According to v2-sregTM, Ag₂SnSbSe₄ (P2/m) (-1.2% biaxial strain in the (001) plane) has a DOS within ~0.2 eV of EF of 0.210 states/eV per atom.
According to PBEsol, plutonium diselenide (PuSe₂) (P4/nmm) (+0.5% biaxial strain in the (001) plane) has a DOS within ~0.2 eV of EF of 2.113 states/eV per atom, a spin polarization P close to the Fermi level of 92.91 %, a max. atomic spin moment ms of 4.780 μ_B, a strain energy Es of 0.636 meV atom⁻¹ and an average in-plane normal stress (+ tensile, − compressive) of 0.898 GPa.
According to LDA, Ca₂Co₃Cd (R3̄m) has a DOS within ~0.2 eV of EF of 0.862 states/eV per atom, a spin polarization P close to the Fermi level of -53.74 %, a max. atomic spin moment ms of 1.166 μ_B, a magnetocrystalline anisotropy energy E_MCA (positive favors an easy axis) of 0.016 meV atom⁻¹, a Ku of 0.161 MJ/m³ and an orbital moment m_orb of the most strongly magnetic element of 0.084 μ_B.
According to WC, FePb (P6/mmm) (spins up-up-down) has a DOS within ~0.2 eV of EF of 1.152 states/eV per atom, a spin polarization P close to the Fermi level of 5.07 %, a max. atomic spin moment ms of 2.358 μ_B and an energy difference E − E(ferromagnetic start) of 198.6 meV per Fe atom.
At the LDA level, K₂N₂Cl (C2/m) (+0.75% uniaxial strain along [100]) shows a DOS within ~0.2 eV of EF of 0.483 states/eV per atom, a strain energy Es of 0.079 meV atom⁻¹ and a σ (uniaxial, tension positive) of 0.133 GPa.
At the BLYP level, Sr₄Au₃Sb (I4/mmm) (-2% biaxial strain in the (001) plane) shows a DOS within ~0.2 eV of EF of 0.576 states/eV per atom.
At the vdW-DF2 level, Pt₅Cu (P6̄2m) shows a DOS within ~0.2 eV of EF of 1.612 states/eV per atom.
At the rMS-RPBEl level, Hf3CrN4 (R-3m) shows a DOS within ~0.2 eV of EF of 0.249 states/eV per atom, a spin polarization P close to the Fermi level of -24.14 % and a max. atomic spin moment ms of 2.132 μ_B.
According to WC, YPd4Cu2Si (R-3m) (+1.5% biaxial strain in the (0001) plane) has a DOS within ~0.2 eV of EF of 0.481 states/eV per atom.
At the PBEsol level, LaPtPdIn₂ (P4/nmm) (+2.25% shear strain between [110] and [001]) (remark: doubtful) shows a DOS within ~0.2 eV of EF of 0.683 states/eV per atom and a σ_shear of 0.650 GPa.
According to BEEF-vdW, YVOSe2 (C2/m) (spins ferromagnetic) has a DOS within ~0.2 eV of EF of 0.603 states/eV per atom, a spin polarization P close to the Fermi level of 96.11 % and a max. atomic spin moment ms of 1.903 μ_B.
At the HSE06 level, AgCu (P4/mmm) (-1% uniaxial strain along [100]) shows a DOS within ~0.2 eV of EF of 0.226 states/eV per atom.
At the HISS level, RhCu₄Al₅ (C2/m) (+1.5% biaxial strain in the (010) plane) shows a DOS within ~0.2 eV of EF of 0.221 states/eV per atom, a strain energy Es of 5.026 meV atom⁻¹ and an average in-plane normal stress (+ tensile, − compressive) of 3.754 GPa.
According to r²SCAN+SOC, Ag2AuSb4 (C2/m) (-0.5% biaxial strain in the (001) plane) has a DOS within ~0.2 eV of EF of 0.497 states/eV per atom.
At the r²SCAN+rVV10 level, ZrTiPd₂Si₄ (Pm) (+0.75% biaxial strain in the (001) plane) shows a DOS within ~0.2 eV of EF of 0.377 states/eV per atom.
According to optPBE-vdW, Ge9Sn (I-4) has a DOS within ~0.2 eV of EF of 0.030 states/eV per atom.
At the BLYP level, Ti₃Ag₃Ir₂ (R3̄m) shows a DOS within ~0.2 eV of EF of 1.017 states/eV per atom.
At the LDA level, HfZr₂S₃Te₃ (Cm) shows a DOS within ~0.2 eV of EF of 0.183 states/eV per atom.
According to TM, Sn₂Te₃ (R3̄m) has a DOS within ~0.2 eV of EF of 0.519 states/eV per atom.
At the r²SCAN+D3(BJ)-ATM level, 2H-tantalum(IV) sulfide (+1% biaxial strain in the (0001) plane) shows a DOS within ~0.2 eV of EF of 0.791 states/eV per atom, a strain energy Es of 3.556 meV atom⁻¹ and an average in-plane normal stress (+ tensile, − compressive) of 2.708 GPa.
At the PBEsol+SOC level, Sc3CoIn2 (P4/mmm) (at 10 GPa) shows a DOS within ~0.2 eV of EF of 0.583 states/eV per atom and a magnitude of the largest atomic orbital magnetic moment of 0.023 μ_B.
According to r²SCAN, MgMnSi (P4/nmm) has a DOS within ~0.2 eV of EF of 0.516 states/eV per atom, a spin polarization P close to the Fermi level of -22.78 %, a Voigt–Reuss–Hill shear modulus of 57.02 GPa, a Hill-averaged Young's modulus of 136.9 GPa, an elastic stiffness c11 of 142.6 GPa and an elastic stiffness c12 of 39.10 GPa.
At the TM level, MoMnFeZn (F4̄3m) shows a DOS within ~0.2 eV of EF of 0.891 states/eV per atom, a mean Fermi speed of 1.733 10⁵ m/s, a spin polarization P close to the Fermi level of -86.02 % and a max. atomic spin moment ms of 0.963 μ_B.
At the BEEF-vdW level, In₂AlAsSb₂ (F222) shows a DOS within ~0.2 eV of EF of 0.407 states/eV per atom.